monocalcium aluminate (CaAl₂O₄) (P2₁/c)
functional: DFT-r2SCAN
shear elastic modulus: 49 GPa
Young's modulus (Y): 124 GPa

TaSb₃O₇ (P2₁)
functional: DFT-r2SCAN
shear elastic modulus: 27 GPa
Young's modulus (Y): 64 GPa

MgPd8Sb2 (Immm)
functional: DFT-r2SCAN
shear elastic modulus: 46 GPa
Young's modulus (Y): 125 GPa

TiCuAl (Imma)
functional: DFT-PBEsol
shear elastic modulus: 84 GPa
Young's modulus (Y): 209 GPa

MgMn₉Co₈Al₁₈ (C2/m)
functional: DFT-r2SCAN
shear elastic modulus: 73 GPa
Young's modulus (Y): 176 GPa

Ag₂MoBr₆ (P3̄1c)
functional: r2SCAN+rVV10
shear elastic modulus: 9 GPa
Young's modulus (Y): 25 GPa

Al₃₁RhO₄₈ (R3)
functional: DFT-r2SCAN
shear elastic modulus: 160 GPa
Young's modulus (Y): 398 GPa

Sr₄GaSb (Pnma)
functional: r2SCAN+rVV10
shear elastic modulus: 17 GPa
Young's modulus (Y): 43 GPa